Calculated properties

## PtTe<sub>2</sub> [P-3m1], (10-10) surface, film thickness 14.0 Å
DFT (PBEsol) results
electronic density of states near the Fermi level (within about 0.2 eV): 0.392 states/eV per atom